Crystal & Case & Functional & Remark & Result \\
\hline
ZnO (zinc oxide) & (V$_{Zn}$ + V$_{O}$) complex, charge +2, spin 1, about Cs symmetry, nucleus: Zn with 4 O at 1.90 to 2.00 Å, 4.69 Å from the atom with the most spin & r²SCAN on HSE06 geometries & - & ⁶⁷Zn quadrupolar coupling constant C$_Q$ -12.0 MHz; Voronoi atomic spin population ρ 0.010 electrons \\
InGaZnO$_4$ (amorphous, low density, 5.24 g/cm³) & Zn atom (bonded to 4 O; 3.67 Å from the defect) at interstitial H (charge -1; as a hydroxyl; nearest metals Zn at 2.4 Å, Zn at 2.5 Å, Zn at 2.6 Å, In at 3.1 Å and Ga at 3.3 Å) & r2SCAN & not checked against measurements; a learned potential made the glass; metals trap two of the electrons, and in HSE06 such forms are almost never as stable as charge +1; includes a lasting rearrangement of the glass; without the cell's charged background, about 0.2 eV higher per unit of positive charge; with the core hole its sign may differ & initial-state chemical shift of the Zn 1s binding energy from its mean in the defect-free film 0.34 eV; Zn 1s binding energy shift in the initial-state approximation, relative to the same atom without the defect 0.62 eV \\
Mg-substituted wurtzite ZnO (33.3% cation-site substitution) & (0001) monodomain film, in-plane biaxial strain 0%, a single quasi-random Zn$_{32}$Mg$_{16}$O$_{48}$ configuration & r²SCAN+rVV10 & not checked against measurements & e33 1.45 C/m2; e31 -0.66 C/m2; e15 -0.49 C/m2; thin-film piezoelectric stress constant e31,f (clamped) -1.46 C/m2 \\
clean W(110) & reaction HfCp(NMe2)3 → C11H22HfN3* + H* (by C-H scission; HfCp(NMe2)3 = (cyclopentadienyl)tris(dimethylamido)hafnium) at a full inhibitor layer of HCOOH (bound by HCOOH → CHO2* + ½ H2; 7.4 per nm²), slab cell with a surface area of 1.48 nm² & rev-vdW-DF2//r²SCAN+rVV10 & not checked against measurements; the inhibitors move aside, over an unknown barrier & transition-state energy relative to the separated reactants 0.58 eV; E$_{TS}$ − E$_{IS}$, with the adsorbed state as initial state (IS) 1.27 eV; ΔE$_{TS}$ = E$_{TS}$(with inhibitor) − E$_{TS}$(without inhibitor), best site on each surface 3.25 eV; reaction energy from the separated reactants to the adsorbed products 0.04 eV \\